Computed values

| compound | case | functional | remark | result |
|---|---|---|---|---|
| hydroxylated m-HfO2(-111) with 2.3 terminal and 2.3 bridging OH groups per nm² | reaction O-Hf(NEtMe)3* + O → O-HfO(NEtMe)2* + NEtMe (ligand's substitution by a radical; following O-H* + Hf(NEtMe)4 → O-Hf(NEtMe)3* + HNEtMe; the grafted Hf is bonded to two O of the surface), 1.31 nm² cell | HSE06-D3(BJ)//r²SCAN+rVV10 | not checked against measurements; an electron probably moves on adsorption; its electronic state is in doubt; the surface has already gained unpaired spins | E_ads before reaction (negative = bound) -1.52 eV |
| (2×1)-reconstructed Si(100) surface with each dimer atom capped by a single F | etch step (*Si)2(*SiF)SiF + CF2(g) → (*Si)(*SiF)SiF-CF2-*Si (CF2 inserting into the Si-Si back bond), 1.18 nm² cell | r²SCAN+rVV10 | not checked against measurements | adsorption energy E_ads before reaction (negative = exothermic) -0.33 eV; product energy relative to the separated reactants -1.83 eV |
| hydroxylated (101) surface of α-cristobalite SiO2, 4.9 OH nm⁻², all single silanols | reaction O-Co(C5H5)* + H2O2 → O-Co(OOH)* + CpH (co-reactant's ligand exchange; following O-H* + CoCp2 → O-Co(C5H5)* + CpH; the grafted Co is bonded to one O and one OH of the surface), 1.63 nm² cell | r²SCAN+rVV10 | not checked against measurements; the reference surface isn't in its lowest form; the reference surface relaxed to a lower form; the surface rearranged as it relaxed | E_ads before reaction (negative = bound) -1.00 eV; energy of reaction between isolated reactants and isolated products 0.34 eV; pre-desorption reaction energy, from separated reactants to adsorbed products -0.74 eV; product desorption energy 1.08 eV |
| H/Ge(111) at a coverage of one H on every top-layer Ge atom | etch step (*Ge)SiH2F + HCl(g) → *GeH + SiH2ClF(g) (HCl breaking the last Si-Ge back bond), 1.25 nm² cell | HSE06-D3(BJ)//r²SCAN+rVV10 | not checked against measurements | adsorption energy E_ads before reaction (negative = exothermic) -0.25 eV; E(separated products) − E(separated reactants) -0.51 eV; energy change on forming the adsorbed products from the separated reactants -0.78 eV; desorption energy of the gas-phase product 0.27 eV |